First-principles data

At the r2SCAN level, the (11-20) surface of Sc4Pt2AuAg (R-3m) (11.7 Å film) shows a work function φ of 3.6 eV.